DFT results

We ran LC-ωPBE-D3(BJ)/SMD//B3LYP-D4 on the aqueous cleavage of the Si-O bond of Si(OH)2(O⁻)-OSiH3 (a cluster model of SiO2 in an alkali) by acid hydrolysis with H3O⁺ (3 added explicit waters, c(etchant) = 1 mol/L, associative path instead of the lowest path located) (remark: this method missed its lab check) and found that its Gibbs energy barrier at 25 °C (largest rise from the reactants or any minimum reached first) is 73.0 kJ/mol. We ran LC-ωPBE-D3(BJ)/SMD//B3LYP-D4 on SiH2(OH)–Ge(GeH3)3 + H2O (aqueous Si–Ge cleavage, SiGe cluster model) (direct mechanism in pure water, no adduct, 3 extra explicit H2O) (remark: this method missed its lab check; ωB97M-V's barriers for Ge and SiGe are far above those from measured etch rates) and found that its Gibbs energy barrier at 25 °C (largest rise from the reactants or any minimum reached first) is 87.7 kJ/mol and its log10 of the Eyring rate per bond in s⁻¹ (25 °C, in pure water) is -2.6. We ran r²SCAN-D4/SMD//B3LYP-D4 on the aqueous cleavage of the Zn-O bond of Zn(OH)(H2O)2-OSn(OH)3 (a cluster model of an oxide of In, Ga, Zn or Sn, such as IGZO or ITO) by acid hydrolysis with H3O⁺ (3 extra explicit H2O, [etchant] = 1 M, hydrolysis pathway) (remark: this method missed its lab check; a structure keeps a stray imaginary mode; the metal has fewer neighbors than in many solids, so may react far more easily than its film; the metal may hold too few waters; ωB97M-V's barriers on metals are below measured ones; forms with a further bridge, which can be much lower, were left out) and found that its Gibbs energy barrier at 25 °C (largest rise from the reactants or any minimum reached first) is 31.2 kJ/mol and its log10 of the Eyring rate per bond in s⁻¹ (25 °C, 1 mol/L of etchant) is 7.3. We ran r²SCAN-D4/SMD//B3LYP-D4 on SiF3–OSi(OH)3 + H3O⁺(aq) (Si–O acid hydrolysis, SiO2 cluster model) (3 added explicit waters, c(etchant) = 1 mol/L, associative path instead of the lowest path located) (remark: this method missed its lab check; probably too high, as the hydronium must stay beside the bond) and found that its Gibbs energy barrier at 25 °C (largest rise from the reactants or any minimum reached first) is 71.8 kJ/mol. When the aqueous cleavage of the Si-H bond of Si(OH)F2-H by water (3 further explicit waters, in pure water, associative path) is calculated with ωB97M-V/C-PCM//B3LYP-D4 (remark: this method missed its lab check), the Gibbs energy barrier at 25 °C (largest rise from the reactants or any minimum reached first) is 84.6 kJ/mol and the log10 of the Eyring rate per bond in s⁻¹ (25 °C, in pure water) is -2.0. When aqueous-phase Si–N bond cleavage by H2O in the silicon nitride model cluster Si(NH2)2F-NHSiH3 (1 further explicit water, in pure water, associative path) is calculated with DLPNO-CCSD(T)/CBS//B3LYP-D4 plus ωB97M-V/SMD solvation (remark: this method missed its lab check; ωB97M-V's Si-N barriers are far below those from measured etch rates), the Gibbs energy barrier at 25 °C (largest rise from the reactants or any minimum reached first) is 84.1 kJ/mol and the log10 of the Eyring rate per bond in s⁻¹ (25 °C, in pure water) is -1.9. When the cleavage of the Si–N bond of the silicon nitride cluster model Si(NHSiH3)(NH2)2-NH2 by H3PO4 in aqueous solution (3 additional explicit H₂O, etchant at 1 mol L⁻¹, associative reaction path) is calculated with ωB97M-V/C-PCM//B3LYP-D4 (remark: this method missed its lab check; ωB97M-V's Si-N barriers are far below those from measured etch rates), the Gibbs energy barrier at 25 °C (largest rise from the reactants or any minimum reached first) is 46.5 kJ/mol and the log10 of the Eyring rate per bond in s⁻¹ (25 °C, 1 mol/L of etchant) is 4.6. When the aqueous cleavage of the Ge-N bond of Ge(OH)3-NHGe(OH)3 (a cluster model of the oxidised surface of a nitride of Ge) by acid hydrolysis with H3O⁺ (3 further explicit waters, etchant at 1 mol/L, associative path) is calculated with r²SCAN-D4/SMD//B3LYP-D4 (remark: this method missed its lab check; a lower path may exist), the Gibbs energy barrier at 25 °C (largest rise from the reactants or any minimum reached first) is 27.3 kJ/mol and the log10 of the Eyring rate per bond in s⁻¹ (25 °C, 1 mol/L of etchant) is 8.0.